Calculations on NiAs-type CrSb with r²SCAN (remark: doubtful: a reported test of magnetic order or of stability may not show what is said of it) yield a net magnetization of 1.54 μB/atom.